Computed values

thermal ALD of molybdenum films on Mo(321) from MoO2I2, with B2H6 as the second reactant, doses: 10 Pa for 2 s then 100 Pa for 10 s, with 5 s purges by a mean-field microkinetic model on r2SCAN+rVV10//rev-vdW-DF2 (worse than guessing on published processes) (remark: this model missed its lab check; every site acts as a step edge in the model; saturation is unsure, as dense layers rebuild the surface; no growth of Mo, with solid B favoured; that may be false, as this functional puts deposition too far uphill) => net Mo deposition per ALD cycle at 400 °C 0.00 atoms/nm²
thermal ALD of Mo3Si on Si-terminated Mo3Si(110) from MoF5, then SiH3CH3, doses: 10 Pa for 2 s then 100 Pa for 10 s, with 5 s purges by a mean-field microkinetic model on optB88-vdW//rev-vdW-DF2 (worse than guessing on published processes) (remark: this model missed its lab check; growth from the precursor alone may be false; saturation is unsure, as dense layers rebuild the surface; self-limited growth, off the film's composition, with solid C favoured) => net Mo deposition per ALD cycle at 100 °C 0.95 atoms/nm², net Si deposition per ALD cycle at 100 °C 0.00 atoms/nm²